Computed values

* Ba₃Sr [Fm3̄m, cubic]: DFT-PBE bulk modulus B0 9 GPa
* In₂PSb [P4̄m2, tetragonal]: PET-MAD-S 1.6 (machine-learned potential) bulk modulus B0 52 GPa
* Mg3ZnO4 [Pm-3m]: DFT-r2SCAN bulk modulus B0 173 GPa
* Sn₆SiGe₃ [Pm, monoclinic]: PET-OMat-S (machine-learned potential) bulk modulus B0 42 GPa
* RbKGeF₆ [P3m1, trigonal]: PET-MAD-S 1.6 (machine-learned potential) bulk modulus B0 32 GPa
* CoPt₃Ni₂ [P4/mmm, tetragonal]: EAM (force field) bulk modulus B0 221 GPa
* SnGe₂SeTe₂ [P3m1, trigonal]: PET-OMAD-S (machine-learned potential) bulk modulus B0 40 GPa
* LuScTi₂O₇ [C2, monoclinic]: SevenNet-l3i5 (machine-learned potential) bulk modulus B0 131 GPa